Computed values

r2SCAN+rVV10 gives a short-circuited RuAl(110)/Hf0.5Zr0.5O2(001)/RuAl(110) capacitor with a ferroelectric Pca2_1 film (8 cation planes thick, ordered alloy, CsCl-type RuAl strained to fit the film, abrupt single-domain model, polarization counted from cubic fluorite, with 1/2 O removed for each outermost cation at its top interface, polarized toward the top interface, planes counted from the interface that the polarization points away from) (remark: not checked against measurements) a DOS(EF) of cation plane 7 of 0.0090 per eV per cation and a DOS(EF) of cation plane 8 of 0.16 per eV per cation.